Formula & Symmetry & Case & Method & Remark & Result \\
\hline
an isolated pair of neutral N atoms & - & lowest electronic state found, spin-unrestricted & scalar-relativistic r2SCAN & - & number of excess majority-spin electrons at a distance of 0.25 Å 2; number of excess majority-spin electrons at a distance of 0.3 Å 2; number of excess majority-spin electrons at a distance of 0.35 Å 0.00; number of excess majority-spin electrons at a distance of 0.4 Å 0.00; number of excess majority-spin electrons at a distance of 0.45 Å 0.00; number of excess majority-spin electrons at a distance of 0.5 Å 0.00 \\
rhombohedral perovskite LAO & - & carbon incorporated on the aluminum sublattice & r²SCAN & - & unpaired electron count at charge +1 0.0; unpaired electron count at charge 0 1; unpaired electron count at charge -1 0.0; m$_{loc}$(C), q = 0, PAW-sphere projection 0.47 Bohr magnetons \\
α-cristobalite SiO$_{2}$(101) surface with 4.9 F atoms per nm² & - & recoil ejection of SiF from the surface, T = 0 K, supercell area 1.63 nm², one trajectory following a 24.24 eV outward normal recoil of the whole SiF species, with its Si atom 1.45 Å deeper than the topmost atom and 3 Si–O bonds to the surface & r2SCAN molecular dynamics & - & local moment μ(SiF) (within atomic spheres, t = 5.45 fs) 0.00 Bohr magnetons; local moment μ(SiF) (within atomic spheres, t = 11.11 fs) 0.00 Bohr magnetons; local moment μ(SiF) (within atomic spheres, t = 18.4 fs) 0.34 Bohr magnetons; local moment μ(SiF) (within atomic spheres, t = 26.95 fs) 0.24 Bohr magnetons; local moment μ(SiF) (within atomic spheres, t = 37.5 fs) 0.00 Bohr magnetons; local moment μ(SiF) (within atomic spheres, t = 48.12 fs) 0.00 Bohr magnetons \\
a Si vacancy near the interface of Si4O5N2 on Si(001) & - & 8.9 Å into the Si from interface 2, at a site bonded to 4 Si, Fermi level at the VBM of Si, against Si & r²SCAN & one site in one model; the defect moves or rebonds away from this site; not checked against measurements & formation energy of the defect with charge q = -2 5.29 eV \\
zinc-blende GaAs & F-43m & Ti migration by the vacancy mechanism, path: the lowest for long-range travel, on Ga's site, paired with a vacancy of Ga, charge -2 & HSE06 & a rival form or path lies close; the same calculation in r2SCAN missed its lab check & pressure derivative of the migration barrier, dE_m/dP 1.5 Å3; biaxial strain sensitivity of the activation energy for migration, (001) plane, tension positive, signed minimum over orientations -44 meV/%; dE_m/dε for in-plane biaxial strain, (001) plane (ε > 0 in tension, max. over orientations) 41 meV/%; lowest (signed) strain coefficient of the migration energy among orientations, under uniaxial tension along [110] -37 meV/%; highest change in migration barrier per unit tensile strain over all orientations, uniaxial stress along [110] 35 meV/% \\
Ir_5 on β-Si$_{3}$N$_{4}$(10-10) (4.5 NH$_{2}$ nm⁻² and 4.5 NH nm⁻²) & - & lowest-lying isomer found, unreacted with the support & r2SCAN+rVV10 & this method missed its lab check; an atom lies within the surface; may include a change of the surface itself; rests on an intact structure that is metastable against reacting with the surface & per-atom dissociation energy of the supported cluster into isolated adatoms 2.17 eV; single-atom removal energy, referenced to an isolated adatom on the surface 3.01 eV \\
the gas-phase reaction GeMe4 → GeMe3 + Me & - & - & a collision-limit estimate on r2SCAN-D4//PBE0-D3(BJ) & not checked against measurements & upper bound on log10(k∞/s⁻¹) at 200 °C -15.3; upper bound on log10(k∞/s⁻¹) at 300 °C -9.4; upper bound on log10(k∞/s⁻¹) at 400 °C -5.2 \\
AlBr adsorbate on Al-terminated γ-TiAl (110) & - & - & r2SCAN+rVV10//rev-vdW-DF2 & the same calculation in rev-vdW-DF2 missed its lab check; the slab's lower magnetic state isn't used & adsorption energy (negative values indicate binding) -2.86 eV; formation energy relative to Al(s), HBr(g) and H$_{2}$(g) -2.12 eV \\
gaseous InMe(OCH2CF3) & - & name: methyl(2,2,2-trifluoroethoxo)indium & ωB97M-V//ωB97X-D3(BJ) & not checked against measurements & adiabatic electron affinity EA_ad 2.10 eV \\
cyclo[CH(SiH)CHCHCHCH]* on Si-terminated C54-TiSi$_{2}$(111) & - & - & optB88-vdW//rev-vdW-DF2 & the same calculation in rev-vdW-DF2 missed its lab check & E$_{form}$ (ref. SiH$_{4}$(g), CH$_{4}$(g), H$_{2}$(g)) 5.27 eV \\
gas-phase dissociative ionization e⁻ + GeMe3Et → GeMe2Et + CH3⁺ + 2 e⁻ & - & - & r2SCAN-D4//ωB97X-D3(BJ) & not checked against measurements & minimum energy thermochemically required for the reaction at 0 K 13.31 eV \\
zinc-blende SiGe & F-43m & S on Si's site, an ordered alloy, net spin 1 μB at charge +1 and 0 μB at charge 0 & r²SCAN & this method missed its lab check & (+1/0) charge transition level above the VBM 0.50 eV; (+1/0) charge transition level below the CBM 0.27 eV \\
bromine transfer from adsorbed SiH$_{2}$Br to the Si-terminated TiSi(210) surface (b < c < a setting) to form adsorbed SiH$_{2}$ & - & - & harmonic transition-state theory on rev-vdW-DF2 & this method missed its lab check on barriers & log₁₀ of the forward rate constant k$_{f}$ (s⁻¹) at 200 °C 12.1; log₁₀ of the forward rate constant k$_{f}$ (s⁻¹) at 300 °C 12.2; log₁₀ of the forward rate constant k$_{f}$ (s⁻¹) at 400 °C 12.3; lg(k$_{rev}$/s⁻¹) at 300 °C, site-normalised, unit coverages 11.1 \\
non-crystalline InGaZnO$_{4}$ & - & O atom (neighbours Ga at 1.93 Å (which has 6 O), Zn at 1.94 Å (5 O), In at 2.07 Å (5 O)), no defects, quench #5, broadening = 1 eV, energy calibrated to expt. ZnO peak & r2SCAN with half a core hole & not checked against measurements; a learned potential made the glass & O K-edge absorption cross section at the 1st of 2 peaks 1.15 Mb; O K-edge XAS peak cross-section (peak 2 of 2) 0.85 Mb \\
gas-phase electron-impact dissociative ionization RuO$_{4}$ + e⁻ → O⁺ + RuO$_{3}$ + 2e⁻ & - & - & ωB97M-V//ωB97X-D3(BJ) & not checked against measurements & minimum energy thermochemically required for the reaction at 0 K 17.05 eV \\
gas-phase dissociative electron attachment e⁻ + HfCpH2 → HfH2⁻ + Cp & - & - & B2GP-PLYP-D3(BJ)//ωB97X-D3(BJ) & not checked against measurements; spin-contaminated & minimum energy thermochemically required for the reaction at 0 K 4.47 eV \\
RuO(acac) on Ru(10-15) & - & acac: acetylacetonate & rev-vdW-DF2 & - & q$_{ads}$ (Bader) -1.06 e; Δφ on adsorption at 1.35 nm² per adsorbate -0.25 eV; maximum harmonic vibrational wavenumber of the adsorbate 3045 cm-1 \\
dissociation of adsorbed IrO$_{2}$ into adsorbed IrO and O on Ir(111) & - & - & RPBE//rev-vdW-DF2 & this method puts whole depositions too far uphill & reaction energy at infinite separation of the adsorbed species -0.32 eV \\
gas-phase reaction SbCl2(hmds) → SbCl2 + hmds & - & hmds: bis(trimethylsilyl)amido & CCSD(T)//PBE0-D3(BJ) & not checked against measurements & bond dissociation energy at 298 K (as an enthalpy) 315.2 kJ mol⁻¹ \\
beta-gallium(III) oxide & - & migration of the manganese interstitial, path: the lowest for long-range travel along one line, charge +2 & PBEsol & a rival form or path lies close; not checked against measurements & pressure derivative of the migration barrier, dE_m/dP -3.4 Å3 \\
product complex of the gas-phase reaction Hf(CH3O)3Cp + Si(OH)(CH3)(OSiH3)2 → Hf(OSi(CH3)(OSiH3)2)(CH3O)2Cp + CH3OH & - & singlet; second reactant: a molecular model of a silanol beside a methyl; surface modeled: a low-k organosilicate & ωB97X-D3(BJ) & - & S − ΣS(free reactants) at 298 K, 1 bar -259.7 J/(mol K); net Hirshfeld charge on the first reactant moiety 0.20 e \\
Al(C$_{2}$H$_{5}$)I$_{2}$* → Al(C$_{2}$H$_{5}$)I* + I* on the Al-terminated Al$_{3}$Ti(110) surface & - & - & rev-vdW-DF2 & - & transition-state Al–I bond length for the bond being broken 3.31 Å; TS imaginary mode frequency with a frozen slab (absolute value) 22 cm-1; Q$_{ads}$^TS (Bader, net) -1.05 e; zero-point energy correction to the forward activation energy 0.00 eV \\
the aqueous equilibrium [Cu(H2O)6]²⁺ + C2H3N3 ⇌ [Cu(C2H3N3)(H2O)5]²⁺ + H2O & - & ligand, in any protonation state: 1,2,4-triazole & LC-ωPBE-D3(BJ)/SMD//B3LYP-D4 with no outer waters & the same calculation in ωB97M-V/SMD missed its lab check; the method's mean absolute error on like measurements is 8.8 log units & log stability constant (log₁₀ K) at 25 °C 5.1 \\
interstitial H near the interface of amorphous Al2O3 on amorphous InGaZn4O7 & - & 1.5 Å into the amorphous Al2O3 from interface 2, bonded to 1 O at charge +1, bonded to 2 In at charge -1, Fermi level at the VBM of amorphous InGaZn4O7, against H2 molecules & HISS & one site in one model; not checked against measurements & formation energy of the defect with charge q = +1 -3.29 eV \\
the gas-phase dissociation EtCOMe → CH3CH2C(O)CH2 + H & - & parent molecule: 2-butanone & B2GP-PLYP-D3(BJ)//ωB97X-D3(BJ) & not checked against measurements & ΔE$_{diss}$(0 K) 4.03 eV \\
a-InGaZnO (In:Ga:Zn = 2:3:1) & - & O atom (bonded to 1 In, 1 Ga and 2 Zn; 3.14 Å from the defect) at interstitial H (charge -1; as H on metal; nearest metals Zn at 1.6 Å, Ga at 2.6 Å, Ga at 2.7 Å, Ga at 3.1 Å and Ga at 3.1 Å) & LAK on r2SCAN geometries & such values missed their lab check; a learned potential made the glass; usually not the lowest form at this charge & C_Q (e²qQ/h) of ¹⁷O 2.61 MHz \\
a-In-Ga-O (cation ratio In:Ga = 1:1) & - & O atom (bonded to 3 In and 1 Ga; 2.65 Å from the defect) at interstitial H (charge +1; as a hydroxyl; nearest metals In at 2.7 Å, In at 2.7 Å, Ga at 2.8 Å, In at 2.8 Å and In at 2.9 Å) & LAK on r2SCAN geometries & such values missed their lab check; a learned potential made the glass; includes a lasting rearrangement of the glass & C_Q (e²qQ/h) of ¹⁷O -1.99 MHz \\
structural model 2 of SiO$_{2}$ on (001)-oriented Si & - & O vacancy with added H (charge +1; 1.3 Å into the Si from the interface; nearest its centre are Si at 0.9 Å, H at 1.1 Å and O at 1.9 Å) in a stack & PBEsol on HSE06 geometries & atoms' shifts narrowly missed their lab check; one small model of the interface & initial-state Si 2p binding-energy shift caused by the defect (mean over 2 atoms 3.1 Å from the defect's centre, the highest in value of 3 sorts there) 0.59 eV; defect-induced initial-state O 1s core-level shift for one atom 3.4 Å from the defect center 0.46 eV; defect-induced initial-state O 1s core-level shift for one atom 3.6 Å from the defect center 0.61 eV; defect-induced initial-state O 1s core-level shift for one atom 3.9 Å from the defect center 0.43 eV; defect-induced initial-state Si 2p core-level shift for one atom 3.9 Å from the defect center 0.37 eV; defect-induced initial-state Si 2p core-level shift for one atom 4.0 Å from the defect center 0.44 eV \\
adsorbed CHCHCHCHCHCH on Ni(111) & - & - & rev-vdW-DF2 & - & minimum bond length from adsorbed-species carbon to surface nickel 1.89 Å; longest C–C bond in the adsorbed species 1.45 Å \\
(001) face of silicon (2×1 structure, rest of the surface covered with H) & - & band of the antisymmetric Si-H stretch of SiH2 bonded to two Si (one mode per cell) at the reacting site after the step Si2H6(g) → Si2H5* + H* (at the two atoms of one dimer (bare Si and bare Si)), 2.4 nm² surface cell & PBEsol & the product may have lower forms & harmonic frequency ω 2128 cm-1 \\
gas-phase reaction NiCp2 + H2O → NiCp(OH) + CpH & - & - & r2SCAN-D4//PBE0-D3(BJ) & not checked against measurements & reaction enthalpy ΔH$_{r}$ at T = 298 K 100.6 kJ mol⁻¹ \\
GaAl7N8 & Cm & Mo on Al's site, an ordered alloy, on the 4b site with 4 N neighbours at a mean 1.89 Å & DD-RSH-CAM & - & PL band width W(300 K) for electron capture by the +2 state 0.65 eV \\